amorphous InGaZnO4 of low density (4.75 g/cm³), In atom (neighbours O at 2.08, 2.12, 2.25 and 2.32 Å; nearest metal Ga at 2.95 Å; 1.89 Å from the defect) with the most spin in its sphere at an O vacancy (charge +1; the missing O was bonded to 1 In and 2 Zn; nearest metals In at 1.9 Å, Zn at 2.4 Å, Zn at 2.7 Å, Ga at 3.2 Å and Ga at 3.4 Å); DFT (r2SCAN) (remark: a learned potential made the glass; this form is never the stable one in HSE06); net s spin on the atom (in its PAW sphere) 0.146 electrons; net p spin on the atom (in its PAW sphere) 0.082 electrons; net d spin on the atom (in its PAW sphere) 0.004 electrons